Cu self-diffusion along the symmetric Σ5 [001] tilt boundary with (310) boundary plane in fcc Cu; RPBE (remark: the same calculation in r2SCAN missed its lab check); formation energy of the Cu vacancy 0.57 eV; formation energy of the Cu self-interstitial 0.27 eV